Calculated properties

Task: estimate the B2GP-PLYP-D3(BJ)//ωB97X-D3(BJ) result for the gas-phase dissociative ionization e⁻ + BCl3(SMe2) → BCl2(SMe2) + Cl⁺ + 2 e⁻ (remark: not checked against measurements).
Answer: reaction threshold energy from thermochemistry at 0 K 17.59 eV

Q: What does CCSD(T)//ωB97X-D3(BJ) give for the gas-phase DEA reaction CO(OH)2 + e⁻ → HOCO2⁻ + H (parent molecule: carbonic acid) (remark: not checked against measurements)?
A: The reaction threshold energy from thermochemistry at 0 K is 1.01 eV.

Q: What does PBE0-D3(BJ)//ωB97X-D3(BJ) give for the gas-phase dissociative ionization e⁻ + BEtCl → BCl + C2H5⁺ + 2 e⁻ (remark: not checked against measurements)?
A: The reaction threshold energy from thermochemistry at 0 K is 11.02 eV.

Q: What does r2SCAN-D4//ωB97X-D3(BJ) give for the gas-phase electron-impact dissociative ionization TiCl3(NC4H8) + e⁻ → Cl⁺ + TiCl2(NC4H8) + 2e⁻ (ligand: pyrrolidino) (remark: not checked against measurements)?
A: The reaction threshold energy from thermochemistry at 0 K is 17.46 eV.